Calculated properties

r²SCAN+rVV10 run on rhombohedral Cu3KCs2P2 in R-3m finished: m_e* = 0.71 m_e
r²SCAN+U run on Na3Sc3VO8 in R-3m finished: m_e* = 8.90 m_e
r²SCAN+rVV10 run on TlCmS2 in R-3m finished: m_e* = 0.96 m_e
r²SCAN run on monoclinic Fe2Sr2LiN3 in C2/c finished: m_e* = 1.60 m_e
r²SCAN+U+rVV10 run on orthorhombic MoCr2O8 in Cmm2 finished: m_e* = 1.50 m_e
r²SCAN run on Li2LaAlO4 in I-42m finished: m_e* = 1.30 m_e
r²SCAN+rVV10 run on triclinic RuS3Cl8 in P-1 finished: m_e* = 3.00 m_e
r²SCAN run on cubic IrNaRb2H6 in Fm-3m finished: m_e* = 0.56 m_e